First-principles data

At the r²SCAN level, N occupying the oxygen site in a-InGaZnO₄ cooled from the melt at 270 K/ps (charge +1, as N bonded to an O, with O bonded to Zn at 2.05 Å, Zn at 2.18 Å, Zn at 2.27 Å, and N bonded to Ga at 1.91 Å, In at 2.21 Å, In at 2.44 Å) (remark: a learned potential made the glass) shows an O-N bond length of 1.517 Å, a highest local vibrational mode frequency of the defect (harmonic, frozen host) of 757 1/cm, a QTAIM charge of that O atom of -0.88 e and a QTAIM charge of that N atom of -0.84 e.
According to ωB97M-V//ωB97X-D3(BJ), the gas-phase DI channel e⁻ + RuH₂(PF₃)₄ → 2e⁻ + RuH(PF₃)₄⁺ + H (remark: not checked against measurements) has an Eth (thermochemical, 0 K) of 10.49 eV.
At the transition-state theory with Eckart tunneling on CCSD(T)//ωB97X-D3(BJ) level, the gas-phase oxidative-addition pathway from CuCl + SiH₂Cl₂ to CuH(SiHCl₂)Cl (remark: the same calculation in ωB97M-V missed its lab check on rates; part of the path wasn't followed, so the barrier may be higher; needs a change of spin, so may be far slower; may be far slower at low pressure; a path in another spin may be far faster; its basis overbinds saddles with such heavy atoms, so the barrier is probably too low) shows a log10 of the triplet-channel high-pressure limiting rate coefficient in cm³ molecule⁻¹ s⁻¹ at 100 °C of -50.4, a log10 of the triplet-channel high-pressure limiting rate coefficient in cm³ molecule⁻¹ s⁻¹ at 200 °C of -42.6, a log10 of the triplet-channel high-pressure limiting rate coefficient in cm³ molecule⁻¹ s⁻¹ at 300 °C of -37.4 and a log10 of the triplet-channel high-pressure limiting rate coefficient in cm³ molecule⁻¹ s⁻¹ at 400 °C of -33.8.
According to HSE06 on r2SCAN geometries, an O atom (bonded to 2 In, 1 Ga and 1 Zn; 2.96 Å from the defect) at interstitial H (charge -1; as H on metal; nearest metals Zn at 1.7 Å, Zn at 1.8 Å, Zn at 2.7 Å, Zn at 3.1 Å and Zn at 3.2 Å) in amorphous oxide with a metal composition of In:Ga:Zn = 5:1:6 (remark: such values missed their lab check; a learned potential made the glass; usually not the lowest form at this charge) has a NQCC C_Q for ¹⁷O of -2.78 MHz.
At the LAK with a full core hole on r2SCAN geometries level, an O atom (neighbours Ga at 1.86 Å (which has 5 O), Zn at 1.94 Å (4 O), Ga at 2.00 Å (5 O), Zn at 2.08 Å (4 O)) in amorphous In-Ga-Zn oxide (In:Ga:Zn = 3:1:2) (defect-free, quenched sample 2, 1 eV broadening, energy scale calibrated to ZnO's measured peak) (remark: such values missed their lab check; a learned potential made the glass) shows a leading-edge position of the O K-edge XAS at σ_abs = 0.25 Mb of 532.84 eV, an intensity-weighted mean energy of the O K-edge absorption (528–548 eV) of 538.98 eV, a photon energy of the 1st of 3 absorption maxima at the oxygen K edge of 534.8 eV, a position of the 2nd of 3 oxygen K-edge absorption peaks of 539.8 eV and an energy of the 3rd of 3 absorption maxima at the oxygen K edge of 545.6 eV.
According to PBEsol, a 6-atom Al cluster on bare monoclinic HfO2(-111) (unreacted with the surface) (remark: the same calculation in r2SCAN+rVV10 missed its lab check; the flat form isn't level) has an energy of the heaped or upright form less the flat-lying form of -0.43 eV.
According to ωB97M-V//r2SCAN+rVV10, an inhibitor layer of butanal (bound by butanal + H* → C4H9O*) on β-Si3N4(0001) with 6.0 OH and 6.0 NH per nm² (1.50 nm² cell) (remark: r2SCAN+rVV10 missed its lab check on layers' densities and losses; the slab has a lower form; this layer may not form) has a saturation coverage, until sites run out or further molecules gain over 0.5 eV less than the first of 6.0 molecules per nm².
According to B2GP-PLYP-D3(BJ)//ωB97X-D3(BJ), the gas-phase ion-pair formation e⁻ + SeCl(OiPr) → SeCl⁻ + OiPr⁺ (rearranged) + e⁻ (remark: not checked against measurements) has an Eth (thermochemical, 0 K) of 5.65 eV.
At the PBEsol level, the band of the C-H stretch of CH bonded to two C and Hf (5 modes per cell) at the reacting site after the step O-Hf(C5H5)(NMe2)2* → O-HfH(C5H5)(NMe2)* + MeN=CH2 (earlier: HfCp(NMe2)3 binds at O-H and loses NMe2 as HNMe2) on α-cristobalite SiO2(101) with 4.9 single silanols per nm² (1.6 nm² cell) (remark: the product may have lower forms) shows an average length of the stretching bonds of 1.091 Å.
According to r²SCAN, the 180° domain wall on (100) in tetragonal BaTiO3 (at -0.5% biaxial strain across the polar axis) (remark: not checked against measurements; the domains themselves are metastable) has an areal energy density of the domain wall of 15.3 mJ/m².
At the a mean-field microkinetic model on optB88-vdW//rev-vdW-DF2 (worse than guessing on published processes) level, the CpRu(CO)2CH3/H₂ thermal ALD process for Ru on Ru(0001) (doses: 10 Pa for 2 s then 100 Pa for 10 s, with 5 s purges) (remark: this model missed its lab check; the model has no sink for the precursor's carbon, so any that stays limits growth; no growth of Ru, with solid C favoured; that may be false, as this functional puts deposition too far uphill) shows a net areal density of Ru atoms added per cycle at 200 °C of 0.00 atoms/nm² and a net areal density of Ru atoms added per cycle at 300 °C of 0.00 atoms/nm².
According to optB88-vdW//rev-vdW-DF2, the reaction CH3C(CH2)NCCH2* → CH3C(CH)NCCH2* + H* on Si-terminated CoSi2(111) (remark: not checked against measurements) has a reaction energy for separately adsorbed reactants and products of -0.05 eV.
According to rev-vdW-DF2, the surface reaction CH₃NH* → CH₂NH* + H* on the Ni-terminated δ-Ni₂Si(100) surface (axes b < a < c) (remark: not checked against measurements) has a reaction energy for separately adsorbed reactants and products of 0.52 eV.
At the PBEsol on r2SCAN geometries level, glide on (0001) with slip vector 1/3[21̄1̄0] in zinc in P6₃/mmc (remark: not checked against measurements) shows an unstable stacking fault energy γ_usf with in-plane relaxation also allowed of 151 mJ/m².
According to r2SCAN+rVV10, the reaction B-N + H2 → B-H + H-N of one molecule with one B-N bond in amorphous SiBCN (hydrogen content 8 at.%, cell composition Si₂₈B₂₄N₅₄C₈H₁₀) (for one 1.55 Å B–N bond chosen for a low-energy transition state, attacked B bonded to 3 N, leaving N bonded to 2 B and 1 Si at 105° and 118° to that bond) (remark: barely checked against measurements; the glass is a bond-switching model; this glass's gap and easiest reactions may be those of defects; probably about 0.2 eV too low, to judge by coupled cluster on molecules) has a transition-state energy relative to the gas-phase molecule and pristine glass of 0.64 eV and a reaction barrier measured from the molecule's most stable state beside the bond of 0.79 eV.
At the HSE06 at r2SCAN's lattice level, interstitial H next to interstitial O in β-Ga2O3 in C2/m (charge -1, C1 but nearly Cs symmetry, local vibrational mode: the 2nd highest of 5, a bend or wag of H across its bond to O) shows a vibrational frequency in the harmonic approximation of 1141 1/cm.
At the HSE06-D3(BJ)//r2SCAN+rVV10 with a ωB97M-V cluster correction level, the reaction H(g) + Cl* → HCl(g) (abstraction by a radical) at a surface Si atom that is rebonded to a step on chlorine-terminated Si(001)-2×1 surface with SB steps in the rebonded configuration (4.73 nm² supercell) (remark: r2SCAN+rVV10 missed its lab check on barriers) shows an activation energy with respect to the adsorbed reactant of 0.53 eV, a transition-state energy relative to the separated reactants of 0.53 eV, a reverse activation energy from the adsorbed products of 0.97 eV and an Ea,overall incl. desorption (largest energy increase from any state to a later one) of 0.53 eV.
According to r²SCAN, O-site vacancy in 5:1 In:Zn amorphous oxide (cation atomic ratio) (mean across samples) (remark: a learned potential made the glass; not checked against measurements; the RPA puts such levels lower in energy; some of its traps are shallow in r2SCAN, and may ionise in a larger cell) has an E_CBM − ε(+2/0), each charge state in its own ground-state site of -0.80 eV.
According to PBEsol ΔSCF on r2SCAN+rVV10 geometries, a surface Cu atom (bonded to 9 Cu, and to Si of the adsorbate; level with the adsorbate-free surface's top heavy atom; Cu-Cu 2.50 to 2.54 Å, Cu-adsorbate Si 2.78 Å) beside intact adsorbed SiCl2 on Cu(111) (clean surface) (at a coverage of 1.14/nm²) (remark: its lab check passed, but had no case like this; at best metastable, as a reacted form is lower) has a Cu 2p3/2 BE (vs. EF, one-point calibration to experiment) of 932.58 eV and a Cu 2p3/2 chemical shift referenced to the substrate's own Cu 2p3/2 line of -0.23 eV.
At the DLPNO-CCSD(T)/CBS//B3LYP-D4 plus ωB97M-V/SMD solvation with no outer waters level, the complexation of aqueous TaO(OH)₃(H₂O)₂ by C₄H₆O₅ to form Ta(C₄H₄O₅)(OH)₃(H₂O) plus 2 H₂O (ligand, in any protonation state: L-malate) (remark: not checked against measurements, and ωB97M-V/SMD's mean absolute error on binding constants is 8.1 log units) shows a log_10 K (25 °C) of 7.6.
According to TASK on r2SCAN geometries, diamond-structure Ge (Fd-3m) in which In replaces 0.781% of the atoms (N_In = 3.4×10²⁰ cm⁻³) (periodic charge-neutral doping, pristine r2SCAN lattice constants, SOC not included, using the L-valley conduction band edge) (remark: not checked against measurements) has a dopant scattering strength for holes 0.28 eV from the band edge at scattering vector 0.48 Å⁻¹, as rms matrix element times cell volume of 82 eV Å³.
According to LAK on r2SCAN geometries, Fd-3m Si_(1−x)Tl_x with x = 1.56% (7.7×10²⁰ substitutional Tl atoms per cm³) (neutral dopants on a regular lattice, r2SCAN cell of the dopant-free crystal, SOC off) (remark: not checked against measurements) has an E_VBM − EF (pristine host, rigid bands, equal hole concentration) of 0.254 eV and a g(EF) of the undoped host in the rigid-band model at equal hole concentration of 4.8e+21 per eV per cm³.
At the PBEsol on r2SCAN+rVV10 geometries level, the rutile phase of TiO₂ ((001) film biaxially strained by +3%, space group I4̄, indexed on the ideal rutile cell with a ≤ b) (remark: this method missed its lab check) shows an aa component of the electronic dielectric tensor of 6.58, an electronic dielectric constant ε∞ along b of 6.58 and a high-frequency dielectric constant along c of 8.49.
According to LAK ΔSCF on r2SCAN geometries, an O atom (of a hydroxyl; neighbours Ga at 1.95 Å (which has 3 O), In at 2.15 Å (6 O); H at 0.988 Å; 0.99 Å from the defect) at interstitial H (charge -1; as a hydroxyl; nearest metals Ga at 2.4 Å, In at 2.7 Å, In at 2.8 Å, Ga at 3.1 Å and Zn at 3.4 Å) in amorphous oxide with a metal composition of In:Ga:Zn = 1:3:2 (remark: a learned potential made the glass; metals trap two of the electrons, and in HSE06 such forms are almost never as stable as charge +1; without the cell's charged background, about 0.2 eV higher per unit of positive charge) has a core-electron binding energy shift ΔCEBE of O 1s from the O mean in the defect-free film of 0.81 eV.
According to LAK on r2SCAN geometries, a Zn atom (bonded to 4 O at 1.94 to 2.05 Å) in a-InZnO (In:Zn = 1:2) (undefected host, quenched structure no. 1) (remark: such values missed their lab check; a learned potential made the glass) has a ⁶⁷Zn quadrupole coupling C_Q (eQV_zz/h) of 20.2 MHz.
According to PBEsol (partly with r2SCAN force constants) + T-matrix and Boltzmann transport, Ca_Al in wurtzite aluminum nitride (defects of charge -1 at 1×10²⁰ cm⁻³, no scattering by free electrons or holes, mean over crystal directions) (remark: the same calculation in r2SCAN missed its lab check on dopants that give free carriers; the defect's scattering is probably a little low) has a phonon thermal conductivity at 300 K with mean free paths limited to 20 nm by boundary scattering of 28.3 W/(m K), a phonon thermal conductivity at 300 K with mean free paths limited to 100 nm by boundary scattering of 58.5 W/(m K) and a phonon thermal conductivity at 300 K with mean free paths limited to 1000 nm by boundary scattering of 95.8 W/(m K).
According to PBE0-D3(BJ)//ωB97X-D3(BJ), ion-pair production in the gas phase (e + CF₃CHF → CF₃CF⁺ + H⁻ + e) (parent molecule: 1,2,2,2-tetrafluoroethyl radical) (remark: not checked against measurements) has an Eth (thermochemical, 0 K) of 13.87 eV.
According to r2SCAN+rVV10, pseudomorphic Co on V(100) (2 monolayers) (remark: the slab's magnetism may be an artefact) has a vacuum level relative to the Fermi level of 4.34 eV, a nearest-neighbor distance from the first layer to substrate V of 2.53 Å, a mean Bader charge per first-layer atom of -0.52 e, an unsigned Hirshfeld spin moment per atom in the outermost layer of 1.99 μ_B and a top-layer d-band centroid relative to the Fermi energy of -1.93 eV.
At the r2SCAN+rVV10 level, the reaction Si-CH3 + H2O → Si-OH + CH4 of one molecule with one Si-CH3 bond in organosilica glass (SiCOH) with Si:CH3 = 3:1 (model composition Si₃₀C₁₀O₅₅H₃₀) (at one 1.83 Å bond picked as typical, with the attacked Si bonded to O at 1.61, O at 1.63, O at 1.65 and C at 1.83 Å, and the leaving C to 3 H and 1 Si at angles of 110°, 111° and 112° to the bond) (remark: the glass is a bond-switching model) shows a computed gamma-point energy gap of the simulation cell before exposure to the molecule of 6.27 eV, a computed Γ-point electronic gap of the cell in the initial state (molecule in place, not yet reacted) of 5.90 eV, a computed supercell bandgap at the Γ point in the transition state of 5.77 eV and a computed Γ-point electronic gap of the cell in the reaction's final state of 6.24 eV.
At the r²SCAN level, carbon in Fd3̄m (under [110] uniaxial tensile stress) (remark: past the first instability in r2SCAN) shows a bond length d of the most stretched C–C pair at a tensile strain of 20% of 1.757 Å, a bond length d of the most stretched C–C pair at a tensile strain of 22.5% of 1.787 Å, a bond length d of the most stretched C–C pair at a tensile strain of 25% of 1.818 Å, a bond length d of the most stretched C–C pair at a tensile strain of 27.5% of 1.849 Å and a bond length d of the most stretched C–C pair at a tensile strain of 30% of 1.881 Å.
According to ωB97X-D3(BJ), the reactant complex of the gas-phase reaction Mo(MeCp)(CO)(NO) + SiH3OH → MoH(OSiH3)(MeCp)(CO)(NO) (singlet; second reactant: a molecular model of a lone silanol, in its smallest model; surface modeled: silica) has a H–O distance (bond broken in the reaction) of 0.96 Å, a Mayer bond order of the H–O bond broken in the reaction of 0.94, a Mo–H distance (bond formed in the reaction) of 3.59 Å, a Mayer bond order of the Mo–H bond formed in the reaction of 0.00, a Mo–O distance (bond formed in the reaction) of 3.38 Å and a Mayer bond order of the Mo–O bond formed in the reaction of 0.00.
At the r2SCAN+rVV10//rev-vdW-DF2 level, the reaction TaBr5(g) + 9 SiH2I2(g) → TaSi2(s) + 9/2 SiI4(g) + 5/2 SiBr2(g) + 9 H2(g) (remark: this method missed its lab check, putting depositions too far uphill) shows a reaction energy without zero-point or thermal corrections of 2.72 eV, a ΔG_rxn (200 °C, each gas at 1 bar) of -0.35 eV, a ΔG_rxn (300 °C, each gas at 1 bar) of -0.91 eV and a ΔG_rxn (400 °C, each gas at 1 bar) of -1.49 eV.